First-principles data

1. BrCsI$_{5}$In$_{2}$Y in P1: HSE06 hybrid DFT (remark: doubtful: it includes the strain energy of another functional's geometry) energy of mixing from CsYIn2Br6 and CsYIn2I6 in the R3 structure -0.399 meV/atom